[RPBE//rev-vdW-DF2] the reaction CH2C* → CHC* + H* on Al-terminated NiAl(100) (remark: not checked against measurements): reaction energy relative to isolated adsorbed species, without coadsorbate interactions = 0.05 eV
[DFT-r2SCAN] a-In–Ga–Zn–O with cation ratio In:Ga:Zn = 5:1:6, Zn atom (bonded to 3 O and 1 H; to 4 O without the defect; 1.74 Å from the defect) at an O vacancy holding two H (charge +2; as one H on metal and a hydroxyl; the missing O was bonded to 1 In and 2 Zn; nearest metals Zn at 1.9 Å, Zn at 2.0 Å, In at 2.2 Å, Zn at 2.7 Å and Zn at 3.1 Å) (remark: such values missed their lab check; a learned potential made the glass): electric quadrupole interaction constant C_Q(⁶⁷Zn) = -30.2 MHz, EFG tensor asymmetry = 0.18
[DFT-r2SCAN] a-In-Ga-O (cation ratio In:Ga = 2:1), O atom (bonded to 1 In and 2 Ga; 2.55 Å from the defect) at an O vacancy holding one H (charge -1; as H on metal; the missing O was bonded to 4 In; nearest metals In at 2.1 Å, In at 2.2 Å, In at 2.3 Å, In at 2.4 Å and Ga at 2.7 Å) (remark: such values missed their lab check; a learned potential made the glass; it may ionize in a larger cell; metals trap two of the electrons, and in HSE06 such forms are almost never as stable as charge +1): ¹⁷O C_Q = 5.28 MHz, EFG tensor asymmetry = 0.28
[PBEsol ΔSCF on r2SCAN+rVV10 geometries] bare θ-TaN(0001), ending in Ta, surface Ta atom (bonded to 3 N, and to O and C of the adsorbate; level with the adsorbate-free surface's top heavy atom; Ta-N 2.22 to 2.26 Å, Ta-adsorbate O 2.22 Å, Ta-adsorbate C 2.25 Å) beside reacted acetic acid (split into C2H3O (on Ta), O (on Ta) and H (on Ta)), coverage 1.12 per nm² (remark: its lab check passed, but had no case like this; the surface is metastable, as it has a lower form; other products may be lower): Ta 4f7/2 relative binding energy (substrate line set to zero) = -0.50 eV
[transition-state theory on HSE06-D3(BJ)//r2SCAN+rVV10 with a ωB97M-V cluster correction] otherwise H-passivated Ge(001)-2×1 surface, reaction Ge2H6(g) → GeH3* + GeH3* (dissociative adsorption; GeH3 goes to the Ge atom and GeH3 to the P atom) at the two atoms of one dimer (bare Ge and bare P), 2.56 nm² cell (remark: r2SCAN+rVV10 missed its lab check on barriers): log10 r (r in s⁻¹ per free site), from the gas phase at 1 Torr and 300 °C = -1.7, log10 r (r in s⁻¹ per free site), from the gas phase at 1 Torr and 400 °C = -1.1, log10 r (r in s⁻¹ per free site), from the gas phase at 1 Torr and 500 °C = -0.7, log10 of the surface reaction rate constant in s⁻¹, starting from the adsorbed state, at 300 °C = 5.3, log10 of the surface reaction rate constant in s⁻¹, starting from the adsorbed state, at 400 °C = 6.3, log10 of the surface reaction rate constant in s⁻¹, starting from the adsorbed state, at 500 °C = 7.1
[LAK ΔSCF on r2SCAN geometries] amorphous Ga-Zn oxide (Ga:Zn = 1:1), O atom (neighbours Ga at 1.81 Å (which has 4 O), Zn at 1.87 Å (4 O), Zn at 2.07 Å (5 O); 2.63 Å from the defect) at an O vacancy (charge +2; the missing O was bonded to 2 Ga and 2 Zn; nearest metals Ga at 2.2 Å, Zn at 2.4 Å, Zn at 2.5 Å, Ga at 2.6 Å and Ga at 3.2 Å) (remark: not checked against measurements; a learned potential made the glass; without the cell's charged background, about 0.2 eV higher per unit of positive charge): ΔBE(O 1s) relative to the O mean in the defect-free film = -0.26 eV
[r2SCAN+rVV10] initially bare ZrN(100), after adsorbing 2.4 S per nm², 0.84 nm² cell (remark: from a provisional projection): mean S-Zr ICOHP for added sulfur bonded to 2 Zr = -4.13 eV, mean ICOBI per S–Zr bond, added S with 2 Zr neighbors = 0.87
[r2SCAN+rVV10] hydroxylated wurtzite ZnO(0001) (5.6 bridging OH/nm²), surface O atom (bonded to H and 2 Zn; accepting an H bond from O; 0.2 Å above the adsorbate-free surface's top heavy atom) beside intact adsorbed SiHCl3, coverage 0.92 per nm² (remark: the slab has an unscreened polarization field; at best metastable, as a reacted form is lower; a bond of the surface opens): length of the O–H bond = 0.96 angstrom, shortest O-Zn bond distance = 2.07 angstrom, maximum O–Zn bond length = 2.13 angstrom, H-to-acceptor distance in the hydrogen bond received from oxygen = 1.59 angstrom
[ωB97M-V/C-PCM//B3LYP-D4] the aqueous cleavage of the Si-N bond of Si(NH2)3-NH2 (a cluster model of silicon nitride) by H3PO4, 4 further explicit waters, etchant at 1 mol/L, associative path (remark: this method missed its lab check): complexation free energy at 25 °C (reactant complex minus separated reactants) = -1.6 kJ/mol, first transition-state free energy referenced to the reactants at infinite separation (silicon–oxygen bond formation, 25 °C) = 26.8 kJ/mol, ΔG(INT1, adduct) at 25 °C relative to separated reactants = -3.7 kJ/mol, Gibbs free energy change from the isolated reactants to the second transition state (involving 3 H transfers) at 25 °C = -1.2 kJ/mol, G_rel of intermediate 2 (adduct, 25 °C, reference: reactants at infinite separation) = -63.7 kJ/mol, free energy of adduct intermediate IM3 with respect to the isolated reactants at 25 °C = -46.1 kJ/mol
[r2SCAN+rVV10] TiO2(101) (anatase, initially bare) after HCl adsorption to a surface coverage of 7.8 per square nanometer, 1.16 nm² cell (remark: a rebuilt layer, which a real surface needn't reach; from a provisional projection): mean ICOHP in the starting surface of the titanium–oxygen back bonds that remain intact, surface Ti subsequently bonded to 1 added Cl = -4.61 eV, mean ICOHP per intact Ti–O back bond in the modified surface, surface Ti carrying 1 added Cl = -4.05 eV
[DFT-r2SCAN] A-type lanthana, N atom occupying an O lattice site, charge +4, at a 4-fold site of O, C1 but nearly Cs symmetry, local vibrational mode: the 2nd highest of 3, an asymmetric O-N-O stretch (remark: its lab check passed, but had no case like this): harmonic ¹⁴N → ¹⁵N isotope shift for the defect N atom = -18.4 1/cm
[HSE06 on r2SCAN geometries] a-In–Ga–Zn–O with cation ratio In:Ga:Zn = 1:3:6, Ga atom (bonded to 4 O; 2.90 Å from the defect) at an O vacancy holding two H (charge +2; as one H on metal and a hydroxyl; the missing O was bonded to 1 Ga and 3 Zn; nearest metals Ga at 1.6 Å, Zn at 2.1 Å, Zn at 2.1 Å, Zn at 2.6 Å and In at 3.4 Å) (remark: such values missed their lab check; a learned potential made the glass): ⁷¹Ga QCC (C_Q) = -12.5 MHz
[r2SCAN ΔSCF on r2SCAN+rVV10 geometries] bare Ir(111), surface Ir atom (bonded to H and 9 Ir; 0.1 Å above the adsorbate-free surface's top heavy atom) beside the adsorbed product of the step OH* → O* + H* (earlier: OH is adsorbed alone), coverage 0.98 per nm² (remark: the product may have lower forms): Ir 4f7/2 core-level binding energy relative to EF (calibrated against one experimental peak) = 60.49 eV, Ir 4f7/2 relative binding energy (substrate line set to zero) = -0.32 eV, initial-state contribution to the substrate-referenced iridium 4f7/2 binding-energy shift = -0.49 eV, Ir 4f7/2 core-level shift from the substrate line (final-state part only) = 0.17 eV
[DFT-r2SCAN] Mo3Al (space group Pm-3n), Bi atom occupying a Mo lattice site, rich limits set by the pure elements or spontaneous vacancies, ignoring other compounds (remark: not checked against measurements): Bi impurity formation energy in the Mo-rich limit, referenced to bulk Bi = 4.16 eV, Bi impurity formation energy in the Al-rich limit, referenced to bulk Bi = 3.82 eV
[RPBE//r2SCAN+rVV10] surface-hydroxylated m-ZrO2(001) having 7.5 bridging hydroxyls (OH) per nm² and then taking up 5.6 HF/nm², 1.07 nm² cell (remark: a lower structure may exist; a rebuilt layer, which a real surface needn't reach): change in the vacuum level from the unmodified surface, with potentials aligned deep in the slab = -0.12 eV
[DFT-r2SCAN] monoclinic gallium(III) oxide, pair made of a Li interstitial and an Al atom occupying a Ga lattice site, charge +1, on the Ga site with 6 O at 1.94 to 2.07 Å: net atomic charge from Bader analysis for one O atom 2.6 Å from the center of the defect = -1.38 e, net atomic charge from Bader analysis for one O atom 2.9 Å from the center of the defect = -1.39 e, mean Bader charge per atom for 2 O atoms lying 3.3 Å from the defect center = -1.33 e, net atomic charge from Bader analysis for one O atom 3.4 Å from the center of the defect = -1.38 e, net atomic charge from Bader analysis for one Ga atom 3.4 Å from the center of the defect = 1.89 e, net atomic charge from Bader analysis for one O atom 3.5 Å from the center of the defect = -1.29 e